Calculated properties

DFT (PBEsol) gives iron cobalt boride (FeCoB2) (P21/m) a lattice constant a of 3.930 angstrom, a lattice constant b of 3.005 angstrom, a unit-cell parameter c of 5.206 angstrom, a crystal density of 7.369 g/cm³, an average nearest-neighbour interatomic distance of 1.952 angstrom and a lattice parameter β (conventional cell) of 90.70 deg.
r2SCAN meta-GGA gives palladium platinum telluride (PdPtTe2) (P-3m1) (at 2 GPa) a calculated bandgap of 0.0 eV.